Simulation summary

r2SCAN gives a •As≡Ga3 dangling bond with an added Cl, near the interface of HfO2 on GaAs(110) (1.1 Å into the GaAs from interface 2, lower (110) face of GaAs against HfO2) (remark: one site in one model; shallow levels aren't counted; a lower structure may be missing; the passivant doesn't stay bonded at the defect; the defect moves or rebonds away from this site; its depth differs with its charge) a lowest-energy charge state with the Fermi level at the GaAs valence band edge of -1 e and a stable charge q at the GaAs conduction-band edge Fermi level position of -2 e.

r2SCAN predicts that an As vacancy near the interface of Al2O3 on an As-terminated GaAs(001) surface (6.5 Å into the GaAs from interface 1, the upper As-terminated (001) face of GaAs against Al2O3, at a site bonded to 4 Ga) (remark: one site in one model; shallow levels aren't counted; the defect moves or rebonds away from this site) has a lowest-energy charge state with the Fermi level at the GaAs valence band edge of 1 e and a stable charge q at the GaAs conduction-band edge Fermi level position of -3 e.